Calculated properties

| Compound | Space group | Method | Remark | Highest zone-center phonon frequency [cm-1] |
|---|---|---|---|---|
| ordered MgBr₁.₅I₀.₅ | P3m1 | PBE+D3(BJ) | without LO-TO splitting | 322 |